Q: What does GAM give for a slab cut parallel to the (001) plane of Y2GeSb (slab thickness of about 8 Å, indexed in the ordered cell, Y atoms nearest the surface replaced with Lu)?
A: The mean density of states in a window of roughly ±0.2 eV centred on E_F is 0.590 states/eV per atom.

Q: What does GGA-PBEsol give for the (11-20) surface of Eu2PBr in R-3m (8.4 Å film)?
A: The spin polarization P close to the Fermi level is 99.45 % and the largest atomic spin magnetic moment is 6.846 μB.